According to rev-vdW-DF2, CH₃C(O)CC(CH₃)O adsorbed on Mo(110) already carrying 11.4 O adatoms per square nanometre (1.75 nm² cell) (remark: the layer has a lower arrangement that the search missed) has a minimum bond length from adsorbed-species oxygen to surface molybdenum of 2.15 Å, a minimum bond length from adsorbed-species carbon to surface molybdenum of 2.29 Å, a maximum C–C bond distance in the adsorbate of 1.49 Å and a d_max(C-O) within the adsorbate of 1.33 Å.